Calculated properties

When a Hg-for-Al substitution in Au5Ag4Al (P4/mmm, #123) (1 in 4) is calculated with DFT (r2SCAN), the unit-cell edge length a is 2.978 Å, the lattice constant c is 19.51 Å, the mean dopant–neighbour distance over the 12 closest atoms is 2.872 Å and the relative change in mean atomic volume is 1.084 %.
When TaNb2Ru5 (Pbam) is calculated with HISS, the calculated VBM–CBM gap is 0.00 eV.
We ran DFT (r2SCAN) on Zr substituting for La in Rb2LaOsO6 (Fm-3m) (1 in 4) and found that its unit-cell edge length a is 8.481 Å, its mean dopant–neighbour distance over the 6 closest atoms is 2.239 Å and its relative change in mean atomic volume is -3.017 %.
When the (100) surface of BaCaZnP2 (Cmc21) (8.3 Å film) is calculated with DFT (r2SCAN), the ionisation energy is 3.48 eV.
We ran DFT (r2SCAN) on a Hg-for-Ag substitution (8-fold site) in Ag2ZnAlF7 (Imma, #74) (1 in 8) and found that its net spin magnetic moment per cell is 1 μB and its highest spin magnetic moment among all atomic sites is 0.401 μB.
We ran DFT (r2SCAN) on a Co-for-Ni substitution in MgNiAu6 (P4/mmm, #123) (1 in 4) and found that its average DOS within approximately ±0.4 eV of the Fermi level is 0.429 states/eV per atom, its spin polarization P close to the Fermi level is -19.06 %, its net spin magnetic moment per cell is 2.675 μB and its highest spin magnetic moment among all atomic sites is 2.094 μB.
When an As-for-Te substitution (next to 2 Sb and 1 Sc) in ScSbSe2Te (P1, #1) (1 in 6) is calculated with DFT (LDA), the calculated widest gap in the density of states around EF is 0.467 eV and the calculated gap between the highest occupied and lowest unoccupied levels is 0.000 eV.
When ErPdAsP (P4/nmm, #129) is calculated with DFT (r2SCAN), the ΔHf is -1.01 eV atom⁻¹.
When the (010) surface plane of LiMgCl2Br (P21/m, #11) (11.3 Å film) is calculated with DFT-PBEsol, the ionisation energy is 7.06 eV.
When a vanadium-for-W substitution in Nb4W2C5 (C2, #5) (16.7% V) is calculated with DFT-PBEsol, the average DOS within approximately ±0.4 eV of the Fermi level is 0.396 states/eV per atom.
When a neutral Mg vacancy in MgCu2SbS4 (I-42m) (32-atom cell) is calculated with r²SCAN+D3(BJ)+SOC, the average DOS within approximately ±0.4 eV of the Fermi level is 0.231 states/eV per atom.
We ran MS-B86bl on the (010) surface plane of CsHgFCl2 (P21/m, #11) (9.0 Å film) (remark: doubtful: it includes the strain energy of another functional's geometry) and found that its surface energy σ is -0.02 J m⁻².
When Au5Ag2 (C2/c, #15) is calculated with PET-MAD-S 1.6 (machine-learned potential), the K0 is 112 GPa.
When a Ba-for-Ca substitution in calcium thioaluminate (CaAl2S4) (I422, #97) (1 in 4) is calculated with optPBE-vdW, the energy of substitution is -0.61 eV.
We ran DFT-PBEsol on a neutral native Al interstitial in Ga3Al3P5Sb (Cm, #8) (36-atom cell) and found that its calculated widest gap in the density of states around EF is 0.688 eV and its calculated gap between the highest occupied and lowest unoccupied levels is 0.000 eV.
When a Si-for-Al substitution (site 1 of 3) in PtCuAl6 (Pmmm, #47) (1 in 24) is calculated with optB88-vdW (remark: doubtful: it includes the strain energy of another functional's geometry), the energy of substitution is 0.68 eV.
We ran r²SCAN+rVV10 on a P-for-As substitution (4-fold site) in Ca2TiRh4As3 (P-4m2, #115) (1 in 9) and found that its energy of substitution is -0.32 eV.
We ran DFT (LDA) on In2Ga2Al3As7 (Cm, #8) and found that its calculated gap between the highest occupied and lowest unoccupied levels is 0.152 eV.
We ran MVS on rock-salt neptunium monosulfide and found that its average DOS within approximately ±0.2 eV of the Fermi level is 1.181 states/eV per atom, its average Fermi velocity is 2.484 10⁵ m/s, its spin polarization P close to the Fermi level is 55.23 % and its highest spin magnetic moment among all atomic sites is 3.406 μB. Experimentally, it has an ordered moment of 0.9 μB (NaCl type, for Np).
We ran DFT (r2SCAN) on the (11-20) surface plane of Mg2PtSn (P63/mmc, #194) (11.5 Å film) and found that its WF is 4.16 eV.
When Mg5Pd (P4/mmm, #123) is calculated with hybrid DFT (HSE06), the calculated VBM–CBM gap is 0.00 eV.
When the (100) surface plane of Ga2BAs2Sb (Imm2, #44) (5.8 Å film) is calculated with DFT-PBEsol, the calculated VBM–CBM gap is 0.16 eV.
When a Zn-for-Al substitution (site 4 of 4) in WMoPtAl9 (P312, #149) (1 in 27) is calculated with DFT-PBEsol, the average DOS within approximately ±0.4 eV of the Fermi level is 0.449 states/eV per atom.
We ran DFT-PBEsol on Cr4FeAl6 (Immm) (remark: not the ground state) and found that its average DOS within approximately ±0.4 eV of the Fermi level is 0.828 states/eV per atom, its spin polarization P close to the Fermi level is -0.19 %, its highest spin magnetic moment among all atomic sites is 2.341 μB and its ΔH_mix relative to Fe5Al6 (Immm) and Cr5Al6 (Immm) is 1.450 meV per atom.
When the (010) surface plane of RbGeF2Cl (P21/m, #11) (12.0 Å film) is calculated with SG4, the calculated lowest direct bandgap is 3.652 eV.
When the (111) surface of USn3 (Pm-3m) (5.2 Å film) is calculated with DFT (LDA) (remark: not the ground state; doubtful), the average DOS within approximately ±0.2 eV of the Fermi level is 2.889 states/eV per atom and the highest spin magnetic moment among all atomic sites is 2.231 μB.
When CoPtAl2 (P21, #4) is calculated with PET-OMat-S (machine-learned potential), the ΔHf is -0.73 eV atom⁻¹.
When Rh2ZnIn2 (P4/mbm, #127) is calculated with hybrid DFT (HSE06), the average DOS within approximately ±0.4 eV of the Fermi level is 0.324 states/eV per atom.
When a neutral vacancy on the Cu sublattice (site 2 of 2) in ScCu4In3O8 (P2/m, #10) (32-atom cell) is calculated with revPBE0, the calculated widest gap in the density of states around EF is 1.633 eV, the calculated gap between the highest occupied and lowest unoccupied levels is 0.000 eV, the net spin magnetic moment per cell is 1 μB and the highest spin magnetic moment among all atomic sites is 0.425 μB.
We ran hybrid DFT (HSE06) on HfZr3Co4Ni4In4 (P-43m) and found that its calculated VBM–CBM gap is 0.00 eV.
We ran DFT-PBEsol on a Zn-for-Ga substitution (next to 1 Au and 2 Ga) in Sc3Au2Ga4 (C2/m, #12) (1 in 16) and found that its energy of substitution is 0.24 eV.
When the (111) surface plane of Mg8SiSn3 (Pm-3m, #221) (7.7 Å film) is calculated with hybrid DFT (HSE06), the electron affinity is 2.83 eV.